Task: estimate the RPBE//r2SCAN+rVV10 result for the reaction Ru(dmbd)(CO)3 → Ru(dmbd)(CO)2* + CO* (dissociative adsorption; dmbd = 2,3-dimethylbutadiene) on Pt(111), with a quarter layer of O in fcc hollows (2×2) (in-plane supercell area 1.07 nm²) (remark: not checked against measurements).
Answer: adsorption energy before reaction, E(adsorbed) − E(separated) 0.91 eV and product energy referenced to the separated reactants 0.71 eV

Q: What does r2SCAN+rVV10 give for the etch step (*Ge)2(*GeH)GeH + HBr(g) → (*Ge)2GeHBr + *GeH2 (HBr breaking the Ge-Ge dimer bond) on Ge(100)-(2×1), with one H on each dimer atom (1.28 nm² cell) (remark: not checked against measurements)?
A: The E_ads = E(surface + reactant) − E(surface) − E(reactant) is -0.17 eV and the relative energy of the product (separated reactants = 0) is -0.72 eV.

Task: estimate the ωB97M-V//r2SCAN+rVV10 result for the reaction Ga(C2H5)3(g) → Ga(C2H5)2* + C2H5* (dissociative adsorption; Ga(C2H5)2 goes to the N rest atom and C2H5 to the Al adatom) at an adatom and the nearest rest atom (bare Al and bare N) on clean AlN(000-1) with a 2×2 Al-adatom reconstruction (in-plane supercell area 1.00 nm²) (remark: not checked against measurements).
Answer: adsorption energy before reaction, E(adsorbed) − E(separated) -3.13 eV and product energy referenced to the separated reactants -4.18 eV

Task: estimate the RPBE//r2SCAN+rVV10 result for the ligand transfer F* + TiCl4 → Cl* + TiFCl3, which hands Cl to a top Hf atom (originally bonded to 5 F and 3 O; already with 1 Cl in place of as many F) on fluorinated (-111) surface of monoclinic HfO2 with 18.3 F atoms per nm² (1.31 nm² slab cell) (remark: not checked against measurements; the starting surface has a lower form; the surface is metastable, as it has a lower form).
Answer: E_ads of the reactant prior to reaction (more negative = stronger binding) 1.34 eV and energy of reaction from the isolated reactants to the adsorbed products, without desorption 1.72 eV

Q: What does HSE06-D3(BJ)//r2SCAN+rVV10 with a ωB97M-V cluster correction give for the etch step (*O)SiF3 + COF2(g) → *OCOF + SiF4(g) (COF2 breaking the last Si-O back bond; once the site has reacted with 1 HF) on (0001)-oriented α-quartz (SiO2) with 9.7 × 10¹⁴ geminal surface hydroxyls per cm² (A_cell = 1.44 nm²) (remark: not checked against measurements)?
A: The E_ads = E(surface + reactant) − E(surface) − E(reactant) is -0.24 eV, the reaction energy from separated reactants to separated products is -0.27 eV and the ΔE_rxn from isolated reactants to adsorbed products (before desorption) is -0.03 eV.

Task: estimate the rev-vdW-DF2//r2SCAN+rVV10 result for the etch step (*Ge)2SiF2 + HF(g) → (*Ge)SiF3 + *GeH (HF breaking the Si-Ge back bond; once the site has reacted with 1 F2; Ge in place of three of the site's Si neighbours) on dimer-reconstructed Si(100)-(2×1) surface with each dimer atom capped by one F (1.18 nm² slab cell) (remark: not checked against measurements).
Answer: E_ads of the reactant prior to reaction (more negative = stronger binding) -0.27 eV and energy of reaction, separated reactants to product -0.94 eV

Q: What does rev-vdW-DF2//r2SCAN+rVV10 give for the reaction NH3 → NH2* + H* (dissociative adsorption) on clean iridium (111) surface (in-plane supercell area 1.02 nm²) (remark: not checked against measurements)?
A: The adsorption energy before reaction, E(adsorbed) − E(separated) is -1.23 eV and the product energy referenced to the separated reactants is -0.80 eV.

Task: estimate the RPBE//r2SCAN+rVV10 result for the ligand transfer F* + AlCl2(CH3) → Cl* + AlFCl(CH3), which hands Cl to a top Zr atom (originally bonded to 6 F) on β-ZrF4(100) (1.54 nm² cell) (remark: not checked against measurements).
Answer: E_ads of the reactant prior to reaction (more negative = stronger binding) 0.03 eV, reaction energy from the separated reactants to the separated products 0.16 eV, energy of reaction from the isolated reactants to the adsorbed products, without desorption -0.03 eV and energy of the desorbed gaseous product relative to its adsorbed state 0.19 eV

Task: estimate the HSE06-D3(BJ)//r2SCAN+rVV10 result for the reaction Si2H6(g) + H* → SiH3* + SiH4(g) (exchange with a surface group; the molecule's Si atom gives one of its own H atoms to the leaving group, and takes the surface's) at a surface Si atom on H-covered Si0.75Ge0.25(001)-2×1, strained to the lattice of Si (−1.0%) (2.36 nm² cell) (remark: not checked against measurements; one random arrangement of the alloy).
Answer: adsorption energy before reaction, E(adsorbed) − E(separated) -0.55 eV, reaction energy from separated reactants to separated products -0.40 eV, energy of reaction from isolated reactants to adsorbed products, before any product desorbs -0.62 eV and energy needed to release the adsorbed product into the gas phase 0.23 eV

Task: estimate the rev-vdW-DF2//r2SCAN+rVV10 result for the reaction O-H* + AlCl3 → O-AlCl2* + HCl (first ligand exchange) on hydroxylated wurtzite ZnO(0001) surface with a bridging OH density of 5.6 nm⁻² (in-plane supercell area 1.08 nm²) (remark: not checked against measurements; a more strongly bound state lies off this path; the polar slab has an unscreened field).
Answer: adsorption energy before reaction, E(adsorbed) − E(separated) -3.29 eV

Q: What does rev-vdW-DF2//r2SCAN+rVV10 give for the etch step CH3Cl(g) → CH3 (on 3 Mo) + Cl (on 3 Mo) (CH3Cl breaking its C-Cl bond) on bare Mo(110) (1.12 nm² cell) (remark: not checked against measurements; its electronic state is in doubt)?
A: The E_ads of the reactant prior to reaction (more negative = stronger binding) is -0.71 eV.

Q: What does RPBE//r2SCAN+rVV10 give for the reaction GaCl3(g) → GaCl2* + Cl* (dissociative adsorption; GaCl2 goes to the N rest atom and Cl to the Ga adatom) at an adatom and the nearest rest atom (bare Ga and bare N) on clean GaN(000-1) with a 2×2 Ga-adatom reconstruction (in-plane supercell area 1.05 nm²) (remark: not checked against measurements)?
A: The adsorption energy before reaction, E(adsorbed) − E(separated) is -2.86 eV and the product energy referenced to the separated reactants is -3.17 eV.

Q: What does HSE06-D3(BJ)//r2SCAN+rVV10 give for the ligand transfer F* + TiCl4 → Cl* + TiFCl3, which hands Cl to a top Ga atom (originally bonded to 3 F and 2 O) on fluorinated β-Ga2O3(010) with 11.6 F/nm² (1.37 nm² slab cell) (remark: not checked against measurements; the surface is metastable, as it has a lower form)?
A: The E_ads of the reactant prior to reaction (more negative = stronger binding) is -1.46 eV, the reaction energy from the separated reactants to the separated products is -0.67 eV, the energy of reaction from the isolated reactants to the adsorbed products, without desorption is -1.89 eV and the energy of the desorbed gaseous product relative to its adsorbed state is 1.22 eV.

Task: estimate the rev-vdW-DF2//r2SCAN+rVV10 result for the reaction Si2H6(g) → Si2H5* + H* (dissociative adsorption) at the two atoms of one dimer (bare Si and bare Si) on bare Si(001)-2×1 surface with one Sb atom occupying the closest equivalent top-layer position that has no bond to the site (in-plane supercell area 2.36 nm²) (remark: not checked against measurements).
Answer: adsorption energy before reaction, E(adsorbed) − E(separated) -0.57 eV and product energy referenced to the separated reactants -2.37 eV

Q: What does RPBE//r2SCAN+rVV10 give for the reaction AlCl3(g) → AlCl2* + Cl* (dissociative adsorption; AlCl2 goes to the C atom and Cl to the Si atom) at an atom of a step's edge and the lower terrace's nearest (bare C and bare Si) on 4H-SiC(0001) with bilayer-height steps and H termination away from the reaction site (in-plane supercell area 2.62 nm²) (remark: not checked against measurements)?
A: The adsorption energy before reaction, E(adsorbed) − E(separated) is -2.30 eV.

Task: estimate the rev-vdW-DF2//r2SCAN+rVV10 result for the reaction Zn(C2H5)2(g) → ZnC2H5* + C2H5* (dissociative adsorption; ZnC2H5 goes to the P atom and C2H5 to the In atom) at the two atoms of one dimer (bare In and bare P) on InP (001) (clean, 2x4 mixed-dimer reconstruction) (in-plane supercell area 2.77 nm²) (remark: not checked against measurements).
Answer: adsorption energy before reaction, E(adsorbed) − E(separated) -0.50 eV and product energy referenced to the separated reactants -1.16 eV

Task: estimate the HSE06-D3(BJ)//r2SCAN+rVV10 result for the etch step *AlF3 + HCl(g) → *AlF3-Cl + H (on 1 O) (HCl splitting its H-Cl bond) on fluorinated α-Al2O3(0001), with 15.3 bridging F per nm² (1.37 nm² cell) (remark: not checked against measurements).
Answer: E_ads of the reactant prior to reaction (more negative = stronger binding) -0.18 eV

Q: What does RPBE//r2SCAN+rVV10 give for the reaction O-SnMe(NMe2)2* + H2O → O-SnMe(NMe2)(OH)* + HNMe2 (co-reactant's ligand exchange; following O-H* + SnMe(NMe2)3 → O-SnMe(NMe2)2* + HNMe2; the grafted Sn is bonded to two O of the surface) on amorphous InGaZnO4 surface with an OH density of 6.9 nm⁻² (in-plane supercell area 1.16 nm²) (remark: not checked against measurements; one patch of a glass that a learned potential made)?
A: The adsorption energy before reaction, E(adsorbed) − E(separated) is -0.39 eV, the reaction energy from separated reactants to separated products is -0.64 eV, the ΔE_rxn from the separated reactants to the separated products, at the most favourable site found is -0.22 eV, the energy of reaction from isolated reactants to adsorbed products, before any product desorbs is -0.51 eV and the energy needed to release the adsorbed product into the gas phase is -0.12 eV.

Task: estimate the rev-vdW-DF2//r2SCAN+rVV10 result for the etch step (*Ge)(*GeF)(*Si)SiF + HF(g) → (*Ge)(*GeF)SiF2 + *SiH (HF breaking the Si-Si back bond) on Si0.5Ge0.5(100)-(2×1), with one F on each dimer atom (at the Si that starts bonded to F at 1.59, Si at 2.35, Ge at 2.39 and Ge at 2.47 Å, whose 2.35 Å bond breaks, 1.22 nm² cell) (remark: not checked against measurements; one random arrangement of the alloy).
Answer: E_ads = E(surface + reactant) − E(surface) − E(reactant) -0.52 eV and relative energy of the product (separated reactants = 0) -0.78 eV

Q: What does r2SCAN+rVV10 give for the etch step *NH + HCl(g) → Cl (held as an anion, near the surface but with no covalent bond to it) + *NH-H (HCl splitting its H-Cl bond) on TiN(111), with a full layer of NH in the places of the next N (0.93 nm² slab cell) (remark: not checked against measurements)?
A: The E_ads of the reactant prior to reaction (more negative = stronger binding) is -0.38 eV and the energy of reaction, separated reactants to product is -0.75 eV.

Task: estimate the rev-vdW-DF2//r2SCAN+rVV10 result for the reaction Mg(C5H5)2(g) + H* → MgC5H5* + C5H6(g) (exchange with a surface group; the molecule's C atom bonds to the surface group's H atom, and the rest of the molecule stays on the surface) at a surface N adatom on InN(0001)-(2×2):H with N adatoms (in-plane supercell area 1.30 nm²) (remark: not checked against measurements).
Answer: adsorption energy before reaction, E(adsorbed) − E(separated) -0.96 eV, reaction energy from separated reactants to separated products 0.60 eV, energy of reaction from isolated reactants to adsorbed products, before any product desorbs 0.06 eV and energy needed to release the adsorbed product into the gas phase 0.54 eV

Task: estimate the HSE06-D3(BJ)//r2SCAN+rVV10 result for the reaction N-H* + SiMe3(NMe2) → N-SiMe3* + HNMe2 (first ligand exchange) on β-Si3N4(0001) with 6.0 surface NH2 and 6.0 surface NH species per square nanometre (in-plane supercell area 1.50 nm²) (remark: not checked against measurements).
Answer: adsorption energy before reaction, E(adsorbed) − E(separated) -0.58 eV, reaction energy from separated reactants to separated products -0.52 eV, energy of reaction from isolated reactants to adsorbed products, before any product desorbs -0.88 eV and energy needed to release the adsorbed product into the gas phase 0.35 eV

Task: estimate the RPBE//r2SCAN+rVV10 result for the reaction AsH3(g) → AsH2* + H* (dissociative adsorption; AsH2 goes to the Si atom and H to the Sn atom) at the two atoms of one dimer (bare Si and bare Sn) on 2×1-reconstructed clean Si(001) (in-plane supercell area 2.36 nm²) (remark: not checked against measurements).
Answer: adsorption energy before reaction, E(adsorbed) − E(separated) -0.51 eV and product energy referenced to the separated reactants -1.00 eV

Q: What does ωB97M-V//r2SCAN+rVV10 with a CCSD(T) cluster correction give for the reaction C2H2(g) → C2H2* (addition to dangling bonds; one C atom bonds to the bare site) at a bare C atom on otherwise H-passivated C(111) diamond surface (adjacent C-H group, surface supercell of 0.88 nm²) (remark: not checked against measurements)?
A: The adsorption energy before reaction, E(adsorbed) − E(separated) is -0.25 eV and the product energy referenced to the separated reactants is -1.00 eV.